Simulation summary

1. zinc-blende InAs (F-43m), Nb on In's site, charge +1, 1 unpaired electron, no free-carrier scattering, 1e20 defects/cm³: HSE06 (partly with r²SCAN force constants) + T-matrix and Boltzmann transport (remark: the same calculation in r2SCAN missed its lab check on dopants that give free carriers; leaves out scattering by the defect's spin or reorientation; from a small supercell, whose images affect the defect strongly) mean rate of pure mass-difference scattering of phonons by defects at 0.5 THz 0.0021 ns⁻¹, mean rate of pure mass-difference scattering of phonons by defects at 1 THz 0.052 ns⁻¹, mean rate of pure mass-difference scattering of phonons by defects at 1.5 THz 0.82 ns⁻¹, mean rate of pure mass-difference scattering of phonons by defects at 2 THz 2.8 ns⁻¹
2. rutile SnO2 (P42/mnm), Zn on Sn's site, net spin 2 μB at charge 0 and 1 μB at charge -1: DFT-r2SCAN (remark: the same atoms are lower as another defect; from an extrapolated curve; such values missed their lab check) lattice relaxation energy in charge state 0, starting from the relaxed structure of charge state -1 0.33 eV, Huang–Rhys factor on the q = 0 potential energy surface, starting from the q = -1 structure 5.4
3. a-InGaZnO₄ (cooling rate 3 K/ps), Zn atom (bonded to 5 O at 1.91 to 2.43 Å), defect-free, melt-quenched sample 6: r²SCAN with semicore states (remark: such values missed their lab check; a learned potential made the glass) ⁶⁷Zn quadrupolar coupling constant C_Q -34.0 MHz
4. amorphous gallium zinc oxide with an atomic Ga:Zn ratio of 1:1, Zn atom (bonded to 4 O; 2.56 Å from the defect) at interstitial H (charge -1; as a hydroxyl; nearest metals Zn at 2.2 Å, Zn at 2.3 Å, Ga at 2.4 Å, Ga at 2.5 Å and Zn at 2.6 Å): DFT-r2SCAN (remark: such values missed their lab check; a learned potential made the glass; metals trap two of the electrons; includes a lasting rearrangement of the glass) ⁶⁷Zn quadrupolar coupling constant C_Q 20.3 MHz, EFG tensor asymmetry 0.59
5. OsAl (Pm3̄m, cubic), substrate-free layer, 1.82 nm thick, parallel to the (111) plane, 21 atomic layers, Al-terminated on both sides, T = 300 K, transport along [12̄1]: DFT-r2SCAN (remark: not checked against measurements) ballistic Landauer conductance per unit width at μ − E_F = -0.2 eV 20.9 G₀/nm, ballistic Landauer conductance per unit width at μ − E_F = -0.1 eV 20.2 G₀/nm, ballistic Landauer conductance per unit width at μ − E_F = +0.1 eV 18.6 G₀/nm, ballistic Landauer conductance per unit width at μ − E_F = +0.2 eV 17.4 G₀/nm
6. borophosphosilicate glass with a 3:2:14 molar ratio of boron to phosphorus to silicon (model composition Si₂₈B₆P₄O₇₅), reaction P=O + HCl → P(Cl)-OH of one molecule with one P=O bond, on average for 2 bonds taken as representative: PBE0-D3(BJ) on r²SCAN+rVV10 geometries (remark: barely checked against measurements; the glass is a bond-switching model; probably about 0.2 eV too low, to judge by coupled cluster on molecules; many such bonds gave no path; the molecule may have easier ways to react; at some sites it includes a lasting rearrangement of the glass) energy of the transition state with respect to the separated reactants (free molecule and glass) 0.87 eV
7. fluorinated α-Al2O3(0001), with 10.2 F per nm², ligand transfer F* + Zn(CH3)2 → CH3* + ZnF(CH3), which hands CH3 to a top Al atom (originally bonded to 2 O and 2 F), 1.37 nm² cell: RPBE//r²SCAN+rVV10 (remark: r2SCAN+rVV10 missed its lab check on barriers; a more strongly bound state lies off this path; the starting site has a lower form) overall activation barrier including product desorption (maximum energy increase from any state to a subsequent one) 0.54 eV
8. CH₃CHCH₃* → CH₃CHCH₂* + H* on the Si/Ti-terminated C54-TiSi₂(131) surface (lattice parameters a < b < c): harmonic transition-state theory on RPBE//rev-vdW-DF2 log10 of the forward rate constant in s⁻¹ at 200 °C 7.3, log10 of the forward rate constant in s⁻¹ at 300 °C 8.4, log10 of the forward rate constant in s⁻¹ at 400 °C 9.2, log10 of the reverse rate constant in s⁻¹ at 300 °C, per site at unit coverages 9.9
9. H₂(ads) → 2 H(ads) on Al-terminated Al₃Ti(110), I precoverage 8.6 nm⁻², 1.4 nm² surface supercell: optB88-vdW//rev-vdW-DF2 (remark: the same calculation in rev-vdW-DF2 missed its lab check on clean surfaces' barriers; the surface itself rearranges; the layer rearranges into a lower form than its reference; an adsorbed state may be short-lived; the layer has a lower arrangement that the search missed; counts from the reactant's rearranged layer; the top may be too high, as its layer is in a higher form than the reactant's; the search may have missed a lower arrangement of the layer; may include a further rebuilding of the surface; a lower path may have been missed; DFT didn't follow the whole path) E_a,rev (from separately adsorbed products) 1.86 eV
10. HfZrO₄ (Pc, monoclinic), complex formed by the H interstitial and Ti on the Hf site (Hᵢ–Ti_Hf), polar orthorhombic phase, Hf and Zr in alternate (001) planes, charge -3, spin 1, about C1 symmetry, nucleus: O with 2 Zr at 2.05 to 2.33 Å, 1 H at 2.15 Å, 1 Hf at 2.17 Å and 1 Ti at 2.26 Å, 2.26 Å from the atom with the most spin: r²SCAN on HSE06 geometries ¹⁷O quadrupolar coupling constant C_Q 0.70 MHz, net unpaired spin inside the atomic Voronoi polyhedron 0.025 electrons
11. MgO (Fm3̄m, cubic), complex formed by a missing O atom and C on the O site (v_O–C_O), at the global minimum of its migration energy profile: DFT-HSE06 (remark: a rival form or path lies close; not checked against measurements) lowest diagonal component of the elastic dipole tensor in its principal axes, for charge state -2 and a Fermi level at the valence band edge (positive if it swells the crystal) 17.1 eV, intermediate principal value of the force dipole tensor (elastic dipole, positive for dilation of the crystal) in the -2 charge state, E_F at the valence band top 18.7 eV, largest principal elastic dipole component, q = -2, Fermi level referenced to and set at the VBM (positive sign for lattice dilation) 19.0 eV
12. CH₃OH(a) → CH₃O(a) + H(a) on Rh(211) precovered with 1.7 hexafluoroacetylacetonato ligands/nm², 1.78 nm² cell, hfac: hexafluoroacetylacetonate: rev-vdW-DF2 (remark: this method missed its lab check on clean surfaces' barriers; the layer has a lower arrangement that the search missed; the search may have missed a lower arrangement of the layer; any barrier to entering the layer is left out) E_TS relative to the gas-phase reactant -0.19 eV
13. bare Ru(0001), surface Ru atom (bonded to H and 9 Ru, and to C of the adsorbate; level with the adsorbate-free surface's top heavy atom; one of 2 alike) beside intact adsorbed Pt(MeCp)Me3, coverage 0.99 per nm²: r²SCAN ΔSCF on r²SCAN+rVV10 geometries (remark: its lab check passed, but had no case like this; partly dissociated, with a bond stretched by over 18%; at best metastable, as a reacted form is lower) BE(Ru 3d5/2) relative to the Fermi edge with single-line experimental calibration 279.72 eV, ruthenium 3d5/2 core-electron binding energy shift (ΔCEBE) from the same level in the substrate -0.27 eV, initial-state Ru 3d5/2 chemical shift referenced to the substrate signal -0.24 eV, relaxation contribution to the Ru 3d5/2 chemical shift with respect to the substrate peak -0.03 eV
14. (100) face of bare copper, ordered monolayer of the alcohol C10H5F17O (R-OH → RO* + ½ H2, R = 1H,1H,2H,2H-perfluorodecyl), grafting density 2.63 molecules/nm², 1 per simulation cell: optB88-vdW on rev-vdW-DF2 geometries (remark: not checked against measurements) monolayer formation energy per molecule from the uncoated substrate and the vapor (negative values favorable) -1.58 eV
15. zincblende GaAs (F4̄3m, cubic), complex formed by the H interstitial and Se on the As site (Hᵢ–Se_As), charge +1, spin 1/2, about C3v symmetry, nucleus: Ga with 4 As at 2.44 to 2.45 Å, 5.86 Å from the atom with the most spin, mean of 3 alike: DFT-HSE06 (remark: this charge is never the stable one; the isotropic part lacks core polarization) isotropic hf interaction constant a of ⁶⁹Ga 26.4 MHz, ⁶⁹Ga anisotropic hyperfine parameter b (A∥ = a + 2b) 2.06 MHz
16. amorphous indium zinc oxide with an atomic In:Zn ratio of 5:1, In atom (bonded to 6 O at 2.02 to 2.46 Å), defect-free, melt-quenched sample 3: LAK on r²SCAN geometries (remark: such values missed their lab check, which had only other elements; a learned potential made the glass) QCC C_Q for In-115 330 MHz
17. the reaction CH3OH* → CH3* + OH* on Ir(111) precovered with 1.9 hfac per nm², 1.61 nm² cell, hfac: hexafluoroacetylacetonate: optB88-vdW//rev-vdW-DF2 (remark: the same calculation in rev-vdW-DF2 missed its lab check on clean surfaces' barriers; the clean surface's cell may differ in width) difference in gas-referenced transition-state energy between the covered and clean surfaces (covered − clean) -0.26 eV
18. amorphous mixed oxide of indium, gallium and zinc in the atomic proportions 2:1:3, In atom (bonded to 6 O; 3.63 Å from the defect) at two interstitial H from a split H2 (charge 0; as one H on metal and a hydroxyl; the metals nearest to either H are Zn at 1.7 Å, Zn at 1.8 Å, Zn at 2.2 Å, In at 2.6 Å and In at 2.8 Å): HSE06 on r²SCAN geometries (remark: such values missed their lab check, which had only other elements; a learned potential made the glass) QCC C_Q for In-115 99 MHz
19. *Al(C₂H₅)F → *Al(C₂H₅) + *F on Ni₂Al₃(101̄1) (Al-terminated): rev-vdW-DF2 d(Al–F) at the transition state for the bond being cleaved 2.61 Å, ν_imag of the transition state (magnitude, slab frozen) 59 cm⁻¹, Bader charge on the adsorbate in the transition state (net) -0.49 e, zero-point energy correction to the forward activation energy -0.01 eV
20. Hf₀.₅Zr₀.₅O₂ + 6.25 at.% Al (cation basis), orthorhombic Pbca, antipolar, with 1.56% of O sites empty to balance the dopant charge, ε_xx = ε_yy = +1% referred to the polar phase's (001) plane, this phase's own lowest-energy orientation, one SQS realization, Hf₁₅Zr₁₅Al₂O₆₃: r²SCAN+rVV10 average effective coordination number of Al 4.8, average bond distance of Al to its bonded neighbors 1.912 Å, average effective coordination number of Hf 6.8, average bond distance of Hf to its bonded neighbors 2.138 Å, average effective coordination number of Zr 6.6, average bond distance of Zr to its bonded neighbors 2.147 Å
21. a bilayer of SnSSe (S-Sn-Se from the bottom) on SnS2 midway between AbC AbC and AbC BcA stacking, sites lettered from the bottom, anions in capitals, strained to a common lattice: optB86b-vdW (remark: not checked against measurements; sensitive to the choice of valence shells) stacking energy relative to AbC AbC 28.00 meV per unit cell, distance from the top atomic plane of the lower layer to the bottom atomic plane of the upper layer 3.088 Å
22. ZrSi₂ (Cmcm, orthorhombic), La on the Zr site (La_Zr): RPBE on r²SCAN geometries (remark: not checked against measurements) solution energy of La relative to bulk La and bulk Zr 1.69 eV
23. amorphous mixed oxide of indium, gallium and zinc in the atomic proportions 2:3:1, O atom (bonded to 2 Ga and 1 Zn; 3.69 Å from the defect) at an O vacancy (charge +2; the missing O was bonded to 2 Ga and 1 Zn; nearest metals Ga at 2.0 Å, Zn at 2.1 Å, Zn at 2.7 Å, Ga at 3.2 Å and Ga at 3.2 Å): DFT-r2SCAN (remark: not checked against measurements; a learned potential made the glass; includes a lasting rearrangement of the glass; without the cell's charged background, about 0.2 eV higher per unit of positive charge; with the core hole its sign may differ) O 1s BE shift (initial state only) vs. mean O BE of the defect-free film 0.18 eV, initial-state ΔBE(O 1s) vs. the same atom without the defect 0.32 eV
24. shorted MIM capacitor with a wurtzite Al₀.₆₇Sc₀.₃₃N(0001) dielectric and Mo(110) electrodes, 8 cation planes thick, ordered alloy with zigzag chains of the rarer cation, bcc Mo strained to fit the film, abrupt single-domain model, with Pt in place of the metal of the electrode's first plane at its top interface, polarized away from the top interface, at the interface that the polarization points away from: r²SCAN+rVV10 (remark: not checked against measurements; an electrode reconstructed) areal density of N(film)–Pt(electrode) contacts 10.9 per nm², minimum distance between N in the film and Pt in the electrode 2.13 Å, mean separation of film N and electrode Pt atoms in contact across the interface 2.28 Å, areal density of Al(film)–Pt(electrode) contacts 8.4 per nm², minimum distance between Al in the film and Pt in the electrode 2.75 Å, mean separation of film Al and electrode Pt atoms in contact across the interface 2.96 Å